DFT-PBEsol predicts that randomly distributed substitutional Ti on Ta sites in tantalum (Im-3m) (N_defects/N_sites = 12.0/100) has a density of states at the Fermi level of 1.4 states/(eV atom).
LAK on r²SCAN geometries gives an O atom (bonded to 2 In and 2 Zn; to 1 In and 2 Zn without the defect; 3.51 Å from the defect) at interstitial H (charge -1; as a hydroxyl; nearest metals Zn at 2.5 Å, Zn at 2.7 Å, In at 2.7 Å, In at 3.0 Å and In at 3.0 Å) in amorphous In-Zn-O with In:Zn = 2:1 (remark: such values missed their lab check; a learned potential made the glass; the structure isn't a minimum in HSE06; it may ionize in a larger cell; metals trap two of the electrons, and in HSE06 such forms are almost never as stable as charge +1; includes a lasting rearrangement of the glass) a ¹⁷O C_Q of 3.84 MHz.
r²SCAN on r²SCAN+rVV10 geometries predicts that a Ti atom (in I2Ti; bonded to 2 I, and to 2 O of the surface) of the adsorbed product of the step O-H* + O-TiI3* → (O)2TiI2* + HI (earlier: TiI4 binds at O-H and loses I as HI) on a-SiO₂ (4.1 OH/nm²) (adsorbed at a surface density of 0.69 × 10¹⁴ per cm²) (remark: one small patch, and a learned potential made the glass; the surface is metastable, as it has a lower form; the product may have lower forms) has a Bader charge on Ti in the ground state of 2.00 e, an atoms-in-molecules (AIM) charge on Ti with the core vacancy present and its charge counted of 1.71 e and a number of electrons gained by the adsorbate on core-hole formation from Bader analysis, which overestimates the charge transfer of 0.48.
LAK on r²SCAN geometries predicts that a Zn atom (bonded to 4 O; 3.00 Å from the defect) at interstitial H (charge -1; as H on metal; nearest metals Zn at 1.6 Å, Ga at 1.7 Å, Zn at 3.0 Å, Ga at 3.2 Å and In at 3.3 Å) in amorphous InGaZnO₄ quenched at 3 K/ps (remark: such values missed their lab check; a learned potential made the glass; usually not the lowest form at this charge) has a C_Q(⁶⁷Zn) of 27.1 MHz.
DFT-HSE06 predicts that H in an interstitial position neighboring a substitutional Sc impurity at the Al site in 2H-aluminum nitride (total magnetic moment 0 μB for q = +1 and 1 μB for q = 0, metastable configuration at q = 0) (remark: one charge is never the lowest (negative U); such energies were too low in their lab check) has an optical ionization energy (vertical) for electron detrapping from charge 0 of 1.91 eV and a vertical photoluminescence energy for hole capture at charge 0 of 3.68 eV.
PBE0-D3(BJ)//ωB97X-D3(BJ) gives the gas-phase dissociative ionization e⁻ + SiF(NMe2)3 → SiF(NMe2)2 + NMe2⁺ (rearranged) + 2 e⁻ (remark: not checked against measurements) a 0 K thermochemical threshold energy of 10.00 eV.
r²SCAN+rVV10//rev-vdW-DF2 gives atomic O adsorbed on Mo(321) precovered with 6.3 I per nm² (1.11 nm² cell) (remark: the same calculation in rev-vdW-DF2 missed its lab check on clean surfaces) a reaction energy of formation from gaseous H₂O and gaseous H₂ of -1.52 eV and a change in adsorption energy relative to the clean surface (positive = weaker binding) of 0.43 eV.
PBEsol on r²SCAN geometries predicts that a substitutional Zn impurity at the Os site in AlOs (Pm-3m) (chemical-potential range limited by precipitation of the pure elements or by vacancies forming spontaneously, without other compounds as competing phases) (remark: not checked against measurements) has a solution energy of Zn under Os-rich conditions, relative to bulk Zn of 0.33 eV and a solution energy of Zn under Al-rich conditions, relative to bulk Zn of -0.38 eV.
PBEsol ΔSCF on r²SCAN+rVV10 geometries predicts that a surface Co atom (bonded to 9 Co, and to F of the adsorbate; 0.2 Å above the adsorbate-free surface's top heavy atom; one of 2 alike) beside intact adsorbed HfF4 on clean Co(0001) (adsorbed at a surface density of 1.19 × 10¹⁴ per cm²) (remark: its lab check passed, but had no case like this; about the mean of a spin-split line) has a Co 2p3/2 relative binding energy (substrate line set to zero) of -0.13 eV.
RPBE//rev-vdW-DF2 predicts that Si₃H₈(ads) → SiH₃SiHSiH₃(ads) + H(ads) on Mo₃Si(110) (Si termination, F precoverage 14.8 nm⁻²) (slab cell with a surface area of 1.35 nm²) (remark: the surface itself rearranges; the layer rearranges into a lower form than its reference; counts from the reactant's rearranged layer; may include a further rebuilding of the surface) has a transition-state energy relative to the separately adsorbed products of 1.01 eV.
ωB97M-V//ωB97X-D3(BJ) predicts that gaseous PdCp2⁺ (cation of: bis(cyclopentadienyl)palladium) (remark: a structure keeps a stray imaginary mode) has a multiplicity of the most stable spin state of 2.
r²SCAN+rVV10 gives OH adsorbed on amorphous Si₃N₄ with 4.3 F and 4.3 NH per nm² (not dissociated, surface concentration 0.86E14 cm-2) (remark: not checked against measurements; one small patch, and a learned potential made the glass; the surface is metastable, as it has a lower form; a bond of the surface opens) an energy of adsorption, negative when adsorption is favorable of -3.09 eV.